{"formula": "In2ZrSe3", "sg": "P21/m", "xc": "r2SCAN+rVV10 shifted to the HSE06 gap", "n_∞": 3.76, "electronic part of the relative permittivity (ε_el)": 14.2, "refractive index at 589 nm": 4.20, "long-wavelength birefringence": 0.189, "Δn at 589 nm": 0.382, "optical absorption edge at 1 μm⁻¹ (direct transitions only) [eV]": 0.52}
{"formula": "half-Heusler MgAuSn", "xc": "DFT-r2SCAN", "volume-normalized absorption cross section of a small nanosphere in water (400–700 nm) [μm²/μm³]": 21, "volume-normalized absorption cross section of a small nanosphere in water (700–1350 nm) [μm²/μm³]": 4.6}
{"formula": "V₄Cr₃Fe", "sg": "No. 123", "xc": "DFT-r2SCAN", "absorptive part of the interband relative permittivity at 0.5 eV": 56, "absorptive part of the interband relative permittivity at 0.75 eV": 41, "absorptive part of the interband relative permittivity at 1 eV": 34, "absorptive part of the interband relative permittivity at 1.25 eV": 24, "absorptive part of the interband relative permittivity at 1.5 eV": 21, "absorptive part of the interband relative permittivity at 2 eV": 25}
{"formula": "KYMnS3", "sg": "Cmcm", "xc": "r2SCAN+rVV10", "V_zz(Mn) [×10²¹ V/m²]": -3.66, "asymmetry parameter η of the Mn EFG tensor": 0.15, "Mn quadrupolar coupling magnitude [MHz]": 29.2, "highest NQR transition frequency for Mn [MHz]": 8.73}
{"formula": "Co₂PtSb₆", "sg": "No. 162", "xc": "DFT-r2SCAN", "absorptive part of the interband relative permittivity at 3 eV": 21, "absorptive part of the interband relative permittivity at 5 eV": 7.3}
{"formula": "Y₃Rh₄In₄", "sg": "No. 71", "xc": "DFT-r2SCAN", "reflectivity at 450 nm [%]": 56, "reflectivity at 550 nm [%]": 61, "reflectivity at 633 nm [%]": 59, "reflectivity at 650 nm [%]": 58}
{"formula": "La₃Ga₄Sn₂", "sg": "No. 12", "xc": "DFT-r2SCAN", "enthalpy of formation [eV atom⁻¹]": -0.81}
{"formula": "La₉MgIn₂", "sg": "No. 123", "xc": "DFT-r2SCAN", "G-modulus [GPa]": 21.0, "E [GPa]": 52.1, "ν": 0.24, "density [g/cc]": 6.28, "bulk modulus B [GPa]": 33.7, "universal elastic anisotropy index": 0.15}
{"formula": "RbCuPtSe₃", "sg": "No. 11", "xc": "r2SCAN+rVV10", "Cu 3d partial density of states at the Fermi level per eV per Cu atom": 0.24, "Pt 5d partial density of states at the Fermi level per eV per Pt atom": 0.30, "Se 4p partial density of states at the Fermi level per eV per Se atom": 0.31}
{"formula": "NaCrTiO₄", "sg": "No. 74", "xc": "r2SCAN+U shifted to the HSE06 gap", "optical absorption edge at 1 μm⁻¹ (direct transitions only) [eV]": 3.78, "calculated absorption onset relative to the band gap [eV]": 0.37, "optical absorption edge at 10 μm⁻¹ (direct transitions only) [eV]": 4.78, "direct optical absorption coefficient α at λ = 589 nm [per μm]": 0.00, "ideal solar cell efficiency η (thickness L = 0.5 μm, direct absorption) [%]": 0.6}
{"formula": "Cu2Ge2AsP3", "sg": "C2", "xc": "DFT-r2SCAN", "ω_p [eV]": 4.13, "√⟨v_F²⟩ [×10⁵ m/s]": 5.00, "figure of merit ρ_0λ [×10⁻¹⁶ Ω m²]": 16.2, "ħω_p,min [eV]": 4.04, "maximum Drude plasma frequency [eV]": 4.23, "ρλ product along the best axis [×10⁻¹⁶ Ω m²]": 15.8}
{"formula": "Cs₂CoBr₂F₂", "sg": "No. 12", "xc": "r2SCAN+U+rVV10", "m_e* along b [m_e]": 31}